Calculated properties

Crystal; Case; Method; Calculated smallest valence-to-conduction band separation at the same k-point [eV]; observed
jalpaite (CuAg3S2); single point on the r2SCAN geometry; HSE; 0.96; band gap 1.05 eV (tetragonal, 298 K, direct, approximate value)